First-principles data

[r2SCAN+SOC] tetragonal W4C3 (I4/mmm, tetragonal), P_C defect (site 2 of 2), sublattice concentration 1/15: substitution energy = 1.74 eV
[DFT-LDA] tetragonal Sc2NiAl(110) surface (P4/mmm, tetragonal), film thickness 4.5 Å (remark: doubtful: it includes the strain energy of another functional's geometry): surface energy = 1.57 J/m2
[HSE06 hybrid DFT] monoclinic BaMg2MnSe4 (P21/m, monoclinic): calculated widest gap near the Fermi level = 2.459 eV, calculated gap between filled and empty levels = 2.459 eV, largest spin moment on one atom = 4.325 μB
[r2SCAN meta-GGA] orthorhombic Ta2Ti3WRu6 (Immm, orthorhombic): density = 11.98 g/cm³, mean distance to the nearest neighbour = 2.635 Å, lattice constant a = 4.307 Å, lattice constant b = 6.448 Å, lattice constant c = 12.94 Å, mean distance from Ta to its 8 nearest neighbours = 2.663 Å
[HSE06 hybrid DFT] orthorhombic InGaPAs(010) surface (Pmm2, orthorhombic), film thickness 10.2 Å: calculated band gap = 1.26 eV
[HSE06 hybrid DFT] LiInSi2O6 clinopyroxene(001) surface, film thickness 5.1 Å: electron affinity = 4.09 eV
[r2SCAN meta-GGA] tetragonal ordered Hf0.8Ti0.2C (I4/m, tetragonal): density of states within about 0.2 eV of the Fermi level = 0.118 states/eV per atom
[r2SCAN+rVV10] 1T-platinum disulphide, Co_Pt defect, sublattice concentration 1/9: lattice constant a = 3.539 Å, lattice constant c = 4.949 Å, mean distance from the doped site to its 6 nearest neighbours = 2.281 Å, change in volume per atom = -5.463 %
[HISS] Sc2Co2Si (P-1): density of states within about 0.4 eV of the Fermi level = 0.519 states/eV per atom
[r2SCAN meta-GGA] hexagonal WAl5 (P6322, hexagonal), Re_Al defect (site 2 of 3), x_Re = 2.5%: density of states within about 0.4 eV of the Fermi level = 0.208 states/eV per atom
[DFT-LDA] tetragonal ZrOTe (P4/nmm, tetragonal), two-dimensional (2D) nanosheet, layer count 2: electron affinity = 4.79 eV
[HISS] Y2PdGa (P4/mmm), (110) surface, 9.9 Å film (remark: doubtful): density of states within about 0.2 eV of the Fermi level = 0.464 states/eV per atom
[r2SCAN meta-GGA] monoclinic Rb4In4Po3Te (Cm, monoclinic): density = 5.176 g/cm³, mean distance to the nearest neighbour = 3.239 Å, lattice constant a = 9.238 Å, lattice constant b = 11.07 Å, lattice constant c = 10.03 Å, β of the conventional cell = 103.3 °
[vdW-DF2] tetragonal TiCo2Ni3Al4 (P4mm, tetragonal), Zn_Al defect (site 2 of 4), x_Zn = 5%: density of states within about 0.4 eV of the Fermi level = 0.651 states/eV per atom, spin polarisation near the Fermi level = 3.64 %, net spin moment of the cell = 2.015 μB, largest spin moment on one atom = 0.263 μB
[HSE06 hybrid DFT] hexagonal Fe6Al2B (P-62m, hexagonal), neutral Al_Fe defect (14-fold site), simulation box of 27 atoms: density of states within about 0.4 eV of the Fermi level = 0.269 states/eV per atom, spin polarisation near the Fermi level = -39.60 %, net spin moment of the cell = 43.17 μB, largest spin moment on one atom = 2.881 μB
[r2SCAN meta-GGA] monoclinic Sc3Zn7Ga2 (C2/m, monoclinic): density of states within about 0.4 eV of the Fermi level = 0.571 states/eV per atom
[r2SCAN meta-GGA] orthorhombic Ag2GeSiTe4 (Fmm2, orthorhombic): bulk modulus = 37 GPa
[HSE06 hybrid DFT] monoclinic barium tellurate (BaTeO4) (P21/c, monoclinic): calculated band gap = 4.33 eV
[PET-MAD-S 1.6 (machine-learned potential)] orthorhombic Cu3Au3Ag2In6Sn2 (Fmm2, orthorhombic): volume = 19.9 Å³/atom
[DFT-LDA] monoclinic Y4BiAs2Se (P2/m, monoclinic), neutral V_As defect (site 2 of 2), simulation box of 32 atoms: density of states within about 0.4 eV of the Fermi level = 0.321 states/eV per atom
[HSE06 hybrid DFT] A15 triniobium germanide, Sc_Nb defect, x_Sc = 4.17%: density of states within about 0.4 eV of the Fermi level = 0.796 states/eV per atom
[rVV10] monoclinic TaSnPtS6 (Cm, monoclinic), two-dimensional (2D) nanosheet, layer count 2: work function = 5.55 eV
[MACE-MPA-0 (machine-learned potential)] triclinic Co4Pt6Ni2CuAu3 (P1, triclinic): energy of formation = 0.00 eV/atom
[DFT (PBEsol)] rhombohedral Hf2Ti5N7 (R-3m, rhombohedral): energy of formation = -1.88 eV/atom